r2SCAN+rVV10 predicts that La4AsP2S [Imma] has a states at the Fermi level per eV per atom of its element (La 5d) of 0.37, a states at the Fermi level per eV per atom of its element (La 4f) of 0.051, a states at the Fermi level per eV per atom of its element (As 4s) of 0.001, a states at the Fermi level per eV per atom of its element (As 4p) of 0.076, a states at the Fermi level per eV per atom of its element (P 3p) of 0.058 and a states at the Fermi level per eV per atom of its element (S 3p) of 0.036.
r²SCAN predicts that WIr2Zn2 [Cmmm] has a width of hyperbolic range of 0.00 eV and a mean interband ε2 from 800 to 2500 nm of 27.